Compound; Space group; Case; Method; Remark; Result
GaP (space group F-43m) doped with 7.7×10²⁰ cm⁻³ Tl occupying 3.12% of the Ga sublattice; -; neutral dopants in a periodic supercell, undoped r2SCAN lattice parameters, without SOC; LAK on r²SCAN geometries; not checked against measurements; "v_doped/v_undoped (conduction band velocity, supercell folding corrected, at the filling level for one electron per dopant) 0.99; spectral weight retained by the unfolded CB at the energy that one electron per dopant would fill it to 94 %; Tl-projected weight of the conduction band at the E_F expected for one electron per dopant 4.3 %; pre-doping CB weight on the replaced atom at E_F for 1 e⁻ per dopant 1.9 %"
perovskite CaTiO3 with 4 La for Ca and 4 Sc for Ti in 8 formula units; -; one quasi-random cell, stress-free, space group P1; r²SCAN+rVV10; not checked against measurements; "normalized projection of the VBM onto O atoms 0.95; Ti-projected weight of the conduction band edge 0.86; O-projected weight of the conduction band edge 0.06"
hexagonal La2O3; P-3m1; vacancy of O next to interstitial H, charge +1, at a 6-fold site of O, D3d symmetry, local vibrational mode: the highest of 2; PBEsol at r²SCAN's lattice; the H fills the vacancy; harmonic wavenumber for a supercell of 70 lattice sites with single-k-point sampling 725 cm⁻¹
amorphous multicomponent oxide with In, Ga and Zn cations in a mole ratio of 2:1:2; -; O atom (of those within 4 Å) whose 1s level changes most at an O vacancy (charge 0); r²SCAN with a full core hole; "such values missed their lab check; a learned potential made the glass; some sites may ionize in a larger cell; some sites include a lasting rearrangement of the glass"; "mean O K-edge absorption onset over 27 sites (cross-section threshold 0.25 Mb, 1 eV broadening, calibrated to the measured ZnO peak) 531.86 eV; lower end of the range of oxygen K-edge onsets across 27 sites (defined at 0.25 Mb, 1 eV spectral broadening, energy axis calibrated with the measured ZnO peak) 531.05 eV; max E_onset of the O K edge (27 sites, σ_abs = 0.25 Mb, broadening 1 eV, aligned to exp. ZnO peak) 532.50 eV; site-to-site variation in the oxygen K-edge onset (1σ, 27 sites) 0.44 eV; O K-edge onset for O bonded to 2 In + 1 Ga + 1 Zn (σ = 0.25 Mb, 1 eV broadening, calibrated to expt. ZnO peak, avg. of 5 sites) 531.74 eV"
amorphous TiSi2O6; -; reaction Si-O + H2O → Si-OH + H-O of one molecule with one Si-O bond, at one 1.61 Å bond picked for a low transition state, with the attacked Si bonded to 4 O, and the leaving O to 1 Si and 2 Ti at angles of 111° and 138° to the bond; PBE0-D3(BJ) on r²SCAN+rVV10 geometries; a learned potential made the glass; "calculated band gap E_g at Γ of the pristine host (no molecule present) 5.79 eV; calculated reactant-state energy gap of the cell at the Gamma point (molecule alongside) 5.75 eV"
zinc-blende SiGe; -; copper substituting for silicon (Cu_Si), chemically ordered alloy, defect charge -3; r2SCAN; "such values missed their lab check; one k-point can split like atoms by about 0.3 eV; the frozen core may make Si's shifts 10 to 20% too large"; ΔE_B(Si 2p) relative to the perfect crystal (initial state, mean of 11 atoms 3.9 Å from the defect centre) -0.86 eV
gas-phase ligand-exchange reaction Sn(CH₃)₄ + Si₂H₆ → SnH(CH₃)₃ + CH₃SiH₂SiH₃; -; -; ωB97X-D3(BJ); -; "entropy of reaction at 298 K and 1 bar 20.9 J/(mol K); zero-point energy correction to the reaction enthalpy 1.2 kJ mol⁻¹"
surface reaction Si₃H₈(a) → SiH₃SiHSiH₃(a) + H(a) on the Si termination of NiSi₂(111) in the presence of 15.6 preadsorbed Si atoms per nm²; -; slab area 1.15 × 10⁻¹⁴ cm² per cell; optB88-vdW//rev-vdW-DF2; "the same calculation in rev-vdW-DF2 missed its lab check on clean surfaces' barriers; it binds differently on the clean surface"; difference in gas-referenced transition-state energy between the covered and clean surfaces (covered − clean) 0.28 eV
amorphous Ga-Zn oxide (Ga:Zn = 1:1); -; "Ga atom (with a share of the trapped electrons; neighbours O at 1.87, 1.90 and 1.99 Å; nearest metal Ga at 2.46 Å; 4.18 Å from the defect) at interstitial H (charge -1; as a hydroxyl; nearest metals Zn at 2.4 Å, Zn at 2.5 Å, Ga at 2.6 Å, Ga at 2.8 Å and Zn at 3.0 Å)"; r2SCAN; "a learned potential made the glass; metals trap two of the electrons; includes a lasting rearrangement of the glass"; number of s electrons gained within the atom's sphere on introducing the defect 0.09
otherwise H-terminated Si(110); -; "band of the symmetric Si-Cl stretch of Cl bonded to Si (mixed with the Si-Si stretch of Si bonded to three Cl and Si; the higher in wavenumber of 2 such; one mode per cell) at the reacting site after the step SiCl4(g) → SiCl3* + Cl* (at two bonded surface atoms (bare Si and bare Si)), computational cell 1.3 nm² in area"; rev-vdW-DF2; the product may have lower forms; mean internuclear distance r of the bonds taking part in the stretch 2.066 Å
4H-SiC; -; niobium substituting for silicon (Nb_Si), 4H polytype, charge -1, spin 1, on the quasi-cubic site of Si, about C3v symmetry, nucleus: Si with 4 C at 1.85 to 1.91 Å, 3.3 Å from the atom with the most spin, mean of 3 alike; HSE06; -; "spin density integrated over the atom's Voronoi cell 0.018 electrons; s contribution to the site's PAW-sphere spin magnetisation 0.005 electrons; p contribution to the site's PAW-sphere spin magnetisation 0.004 electrons; atomic d spin population ρ_d (PAW sphere) 0.002 electrons"
an As vacancy near the interface of pseudomorphic In0.5Al0.5As on In0.5Ga0.5As(001); -; 6.6 Å into the In0.5Ga0.5As from interface 1, at a site bonded to 2 Ga + 2 In; HISS; "one site in one model; one charge is only metastable; the same calculation in HSE06 missed its lab check"; "ε(+3/+1) − E_VBM, In₀.₅Ga₀.₅As -0.12 eV; ε(+2/+1) − E_VBM, In₀.₅Ga₀.₅As -0.40 eV; ε(+1/0) − E_VBM, In₀.₅Ga₀.₅As 0.99 eV"
initially bare CoSi2(111), ending in a Si-Co-Si trilayer, after adsorbing 0.9 Cl per nm²; -; reaction 1/2 Cl2(g) → Cl(surface), 1.10 nm² cell; r²SCAN+rVV10; not checked against measurements; average reaction energy from zero to this coverage -2.14 eV
unmodified silver (111); -; ordered monolayer of the thiol C11H25NS (R-SH → RS* + ½ H2, R = 11-aminoundecyl), molecules packed at 3.97 per nm², 2 to a cell; optB88-vdW on rev-vdW-DF2 geometries; "not checked against measurements; without the metal adatoms that real thiolates bind"; SAM formation energy per molecule vs the unfunctionalized surface and gas-phase precursor (negative if exothermic) -2.07 eV
Cl/Al(110) at a coverage of 13.3 atoms/nm²; -; recoil ejection of AlCl from the surface, kick along the outward normal to the group fragment of 1 Al and 1 Cl as a whole with ligands that it shared with its neighbours, which has 6 Al-Al and 1 Cl-Al bonds to the surface and whose Al lies 5.69 Å below the highest atom, 0.90 nm² cell at 0 K, one trajectory after a recoil of 6.039 eV, the departing fragment being the kicked atoms with any ligands that hung on them, less any that have broken away; r²SCAN molecular dynamics; may be off, as the trajectory didn't conserve energy well; "E_⊥ of the departing fragment at 643.1 fs 0.09 eV; E_⊥ of the departing fragment at 767.77 fs 0.14 eV; E_⊥ of the departing fragment at 892.43 fs 0.00 eV; E_⊥ of the departing fragment at 1013.2 fs 0.06 eV; E_⊥ of the departing fragment at 1017.1 fs 0.09 eV; E_⊥ of the departing fragment at 1032.68 fs 0.22 eV"
SiO₂ (amorphous, 4.1 surface OH per nm²); -; F atom (bonded to Si of the surface) of adsorbed atomic F, 0.69 nm⁻² coverage; r²SCAN+rVV10; "one small patch, and a learned potential made the glass; the surface is metastable, as it has a lower form; a bond of the surface opens"; "bond length between adsorbate F and surface Si 1.59 Å; vertical distance above the highest heavy atom of the adsorbate-free surface 0.4 Å"
Al(CH3CH(CH2)CH3)(dmap) adsorbed on Al/Cu-terminated η2-CuAl(001) (axes b < c < a); -; dmap: 1-dimethylamino-2-propoxide; rev-vdW-DF2; -; "q_Bader(ads) -0.54 e; ΔWF on adsorption, 1.48 nm² per adsorbate -1.21 eV; highest-frequency harmonic mode of the adsorbate 3057 cm⁻¹"
adsorbed OH on RhAl(110) (mixed Al/Rh termination, Al(CH₃) precoverage 5.9 nm⁻²); -; slab area 1.01 × 10⁻¹⁴ cm² per cell; r²SCAN+rVV10//rev-vdW-DF2; "the same calculation in rev-vdW-DF2 missed its lab check on clean surfaces; the surface itself rearranges"; "formation energy w.r.t. H₂O(g) + H₂(g) -0.57 eV; E_ads − E_ads(clean surface), positive if weaker 0.18 eV"
aniline adsorbed on clean Cu(110); -; intact molecule, surface coverage 0.93 nm^-2; vdW-DF2; the same calculation in r2SCAN+rVV10 missed its lab check; E_ad (negative values indicate attraction to the surface) -0.84 eV
amorphous In-Ga-Zn oxide (In:Ga:Zn = 1:2:1); -; "H atom (neighbours Zn at 1.78 Å (which has 4 O), In at 1.85 Å (5 O); nearest O at 2.27 and 2.36 Å) at an O vacancy with one H 2.3 Å away (charge -1; as H on metal; the missing O was bonded to 1 In, 2 Ga and 1 Zn; the metals nearest to the vacant site are Ga at 1.6 Å, In at 1.7 Å, Ga at 2.5 Å, Zn at 2.6 Å and In at 3.7 Å)"; HSE06 on r²SCAN geometries; "such values missed their lab check, which had only other elements; a learned potential made the glass; metals trap two of the electrons, and in HSE06 such forms are almost never as stable as charge +1"; "²H C_Q 0.070 MHz; EFG asymmetry parameter η 0.18"
aqueous HF/H₃O⁺ etching of the Si-N bond of Si(NH₂)₂-NH within the Si(NH₂)₂NH(SiH₂NH)₃ ring (cluster representing silicon nitride); -; associative alternative to the most favorable pathway found, 1 M etchant as a preformed complex, 3 added explicit waters; ωB97M-V/C-PCM//B3LYP-D4; "this method missed its lab check; the vibrations don't confirm a saddle; ωB97M-V's Si-N barriers are far below those from measured etch rates"; maximum Gibbs energy rise from the reactants or any minimum to a later transition state at 25 °C 55.5 kJ mol⁻¹
HCOOH* → CHOH* + O* on Mo(321) precovered with 3.6 N(CH₃)₂/nm²; -; slab area 1.11 × 10⁻¹⁴ cm² per cell; RPBE//rev-vdW-DF2; "not checked against measurements; an adsorbed state may be short-lived"; reaction energy with each species adsorbed separately -0.86 eV
cubic In₂O₃; -; magnesium–magnesium defect pair (Mg_In–Mg_In), charge -1, spin 1/2, on the In site with 6 O at a mean 2.18 Å and the In site with 6 O at a mean 2.19 Å, about C1 symmetry, nucleus: In with 5 O at 2.11 to 2.20 Å, 2.56 Å from the atom with the most spin; HSE06; this charge is never the stable one; "quadrupolar coupling constant C_Q of ¹¹⁵In 127 MHz; EFG asymmetry parameter η 0.52; spin density integrated over the atom's Voronoi cell -0.003 electrons; s contribution to the site's PAW-sphere spin magnetisation -0.009 electrons; p contribution to the site's PAW-sphere spin magnetisation -0.006 electrons; atomic d spin population ρ_d (PAW sphere) 0.008 electrons"
β-phase Si₃N₄ (0001) surface with areal densities of 6.0 NH₂/nm² and 6.0 NH/nm²; -; "band of the bend of NH bonded to two Si (the lower in wavenumber of 2 such; one mode per cell) at the reacting site before the step N-H* + Hf(NEtMe)4 → N-Hf(NEtMe)3* + HNEtMe, computational cell 1.5 nm² in area"; rev-vdW-DF2; not checked against measurements; infrared intensity I_⊥ (per cell, field perpendicular to the surface plane) 0.2 km/mol
hexagonal TaSi₂; P6₂22; migration of the chlorine interstitial, along [001], the slowest diffusion direction; r²SCAN + harmonic transition-state theory; "not checked against measurements; one saddle of the network is mostly a move of host atoms, with an assumed prefactor; most of the impurity would be trapped at vacancies, so a measured diffusivity would be lower"; "log₁₀ D (D in m²/s) at 100 °C -18.9; log₁₀ D (D in m²/s) at 400 °C -13.7; log₁₀ D (D in m²/s) at 800 °C -11.3; diffusion E_a (local Arrhenius slope, 400 °C) 0.85 eV; log10 of the diffusion pre-exponential factor D_0 (m²/s) at 400 °C -7.3"
tetragonal InAlP₂; P4̄m2; platinum substituting for aluminum (Pt_Al); HSE06; -; "closest platinum–phosphorus distance, charge state +1 2.31 Å; Pt displacement from the ideal lattice site, charge state +1 0.24 Å; closest platinum–phosphorus distance, charge state 0 2.33 Å; Pt displacement from the ideal lattice site, charge state 0 0.20 Å; closest platinum–phosphorus distance, charge state -1 2.36 Å; Pt displacement from the ideal lattice site, charge state -1 0.01 Å"
amorphous multicomponent oxide with In, Ga and Zn cations in a mole ratio of 4:1:1; -; "O atom (bonded to 3 In and 1 Ga; to 2 In and 1 Ga without the defect; 3.07 Å from the defect) at an O vacancy (charge 0; the missing O was bonded to 4 In; nearest metals In at 1.8 Å, In at 2.0 Å, In at 2.4 Å, In at 2.7 Å and In at 3.6 Å)"; r2SCAN; "not checked against measurements; a learned potential made the glass; it may ionize in a larger cell; with the core hole its sign may differ"; "O 1s binding energy shift in the initial-state approximation, relative to the O mean in the pristine film 0.24 eV; initial-state O 1s core-level shift (CLS) from the same atom's binding energy in the pristine structure 0.08 eV"
wurtzite AlN; P63mc; Ga on Al's site next to Li on Al's site, charge -1, spin 1/2, about Cs symmetry, nucleus: N with 4 Al at 1.89 to 1.91 Å, 2.88 Å from the atom with the most spin, mean of 2 alike; DD-PBE0 on HSE06 geometries; -; "isotropic ¹⁴N hfcc 3.80 MHz; ¹⁴N anisotropic hyperfine constant b (A∥ = a + 2b) 2.45 MHz; ¹⁴N quadrupole coupling constant e²qQ/h 0.18 MHz; spin density integrated over the atom's Voronoi cell 0.042 electrons"
uncovered Rh(111) surface; -; "reaction WF5* → WF4* + F* (further dissociation; following WF6 → WF5* + F*; the grafted W is bonded to three Rh of the surface), slab model with a 0.99 nm² lateral cell"; rev-vdW-DF2//r²SCAN+rVV10; "not checked against measurements; its electronic state is in doubt; r2SCAN+rVV10's magnetism here may be an artefact"; "ΔE‡ 0.44 eV; backward reaction barrier 0.31 eV"
single adatom of Ti at a step of type A (square microfacet) on Pd(111); -; -; r²SCAN+rVV10; "this method missed its lab check on barriers; the adatom is metastable, as it's lower once it enters or rearranges the surface; the slab's magnetism may be an artefact"; "E_a for hopping on the upper terrace 0.091 eV; diffusion barrier for hopping along the lower step edge 0.652 eV; step-descent barrier by hopping, from the upper step edge 1.271 eV; ES barrier for descent by hopping, E_saddle(step) − E_saddle(terrace) 1.180 eV; E_ex for descent of the step (from the upper edge) 0.269 eV; ESB for descent by exchange (descent transition state relative to terrace transition state) 0.178 eV"
layered hexagonal phase of ZnO containing sodium at 4.17% and indium at 4.17% of the cation sites, constrained to stay flat; -; fully relaxed, single Zn₄₄Na₂In₂O₄₈ SQS; PBEsol; not checked against measurements; "a-axis length 3.441 Å; c lattice parameter 4.492 Å"
perovskite cell of 8 SrTiO₃ units with 4 of its strontium atoms replaced by barium; -; one quasi-random cell, (111) film at -2% biaxial strain, space group Cc, pseudocubic axes a ≤ b ≤ c, single domain at 0 K and fixed strain; PBEsol; "the same calculation in r2SCAN+rVV10 missed its lab check; functionals disagree on whether it's polar; for one orientation of the dopants; seems to include a switch that may be irreversible; the cell is polar, so this may be a frozen ferroelectric's response; r2SCAN+rVV10 missed a lab check of how strain shifts anatase's soft mode; omits the quantum motion that keeps real SrTiO3 non-polar"; "change in out-of-plane polarization from 0 to 1 MV/cm, for the softer sign of the field 54.07 μC/cm2; volumetric energy storage density (ESD) at 1 MV/cm across the film thickness in the softer bias polarity 3.34 J/cm³"